First-principles data

PBEsol run on RaCd2Sb2 (space group P-3m1) finished: formation energy = -0.5 eV per atom
HSE06 run on Rb2PdH4 (space group P42/mnm), (100) face, 8.7 Å slab finished: electron affinity = 1.2 eV
OFR2 run on Mg2Au4AgZn (space group P4/mmm), In(Mg) defect (14-fold site), 1/8 substitution (remark: doubtful: it includes the strain energy of another functional's geometry) finished: substitution energy = 0.7 eV
HSEsol run on Rb3O4F (space group I4/mmm), (100) face, 10.1 Å slab finished: density of states within about 0.2 eV of the Fermi level = 0.462 states/eV per atom